Calculated properties

Crystal; Symmetry; Case; Method; Result
tetragonal Ba₂AuTlO₄; No. 123; with the lattice vectors of Ba₂AuInO₄; SCAN; average DOS within approximately ±0.2 eV of the Fermi level 0.033 states/eV per atom
orthorhombic Mo₃Mn; No. 65; -; vdW-DF-cx; "average DOS within approximately ±0.2 eV of the Fermi level 0.788 states/eV per atom; avg. Fermi velocity vF 4.645 10⁵ m/s; spin polarization ratio near the Fermi energy 23.58 %; largest atomic spin magnetic moment 1.768 Bohr magnetons"
CoPt2Pd; P4/mmm; -; PBEsol; "average DOS within approximately ±0.2 eV of the Fermi level 1.008 states/eV per atom; avg. Fermi velocity vF 4.047 10⁵ m/s; spin polarization ratio near the Fermi energy -26.26 %; Hill-averaged shear modulus GH 105.5 GPa; isotropic Young's modulus in the Voigt–Reuss–Hill (VRH) scheme 277.3 GPa; c11 456.6 GPa"
monoclinic Zr₂Mo; No. 12; with the lattice vectors of Ti₂Mo; TASK; "average DOS within approximately ±0.2 eV of the Fermi level 1.020 states/eV per atom; avg. Fermi velocity vF 4.871 10⁵ m/s"
tetragonal Ti₂IrSi₂; No. 127; -; PBEsol; "average DOS within approximately ±0.2 eV of the Fermi level 0.519 states/eV per atom; Hill-averaged shear modulus GH 125.0 GPa; isotropic Young's modulus in the Voigt–Reuss–Hill (VRH) scheme 308.9 GPa; c11 393.1 GPa; c12 152.5 GPa; c13 108.9 GPa"
monoclinic chromium diarsenide; No. 12; -; AM05; average DOS within approximately ±0.2 eV of the Fermi level 0.441 states/eV per atom
orthorhombic V₅Pt; No. 65; -; HISS; average DOS within approximately ±0.2 eV of the Fermi level 0.375 states/eV per atom
monoclinic Bi₂Te₅; No. 12; -; r2SCAN+SOC; average DOS within approximately ±0.2 eV of the Fermi level 0.121 states/eV per atom
beta-Ti₃Au; No. 223; -; OFR2; average DOS within approximately ±0.2 eV of the Fermi level 0.948 states/eV per atom
rhombohedral InB₄P₅; No. 160; -; r2SCAN+SOC; average DOS within approximately ±0.2 eV of the Fermi level 0.167 states/eV per atom
orthorhombic NbMoAl; No. 74; -; LDA (VWN); average DOS within approximately ±0.2 eV of the Fermi level 0.725 states/eV per atom
monoclinic molybdenum diarsenide; No. 12; starting from the C2 structure; LAK; average DOS within approximately ±0.2 eV of the Fermi level 0.296 states/eV per atom